DFT results

Crystal, System, Functional, Remark, Result
polar orthorhombic (Pca21) HfO2 with Mo on 6.25% of the cation sites and compensating vacancies on 3.12% of the cation sites, "stress-free, one quasi-random Hf29Mo2O64 cell, uniform polarization reversal with the polar and spacer layers swapping roles", r²SCAN+rVV10, not checked against measurements; another path to the same state is lower, activation barrier for ferroelectric switching 78.0 meV per formula unit
lanthanum-doped wurtzite GaN (8.33% of cation sites), "(0001)-oriented film at +3% epitaxial strain, biaxial, one Ga44La4N48 special quasirandom structure, uniform switching through the hexagonal layered (h-BN-type) phase", DFT-PBEsol, not checked against measurements, "activation barrier for ferroelectric switching 367.5 meV per formula unit; energy of the switched state relative to the initial state, with the dopant sites unchanged 1.2 meV per formula unit; spontaneous polarisation along c, taken as half the switched charge 114.7 μC/cm2"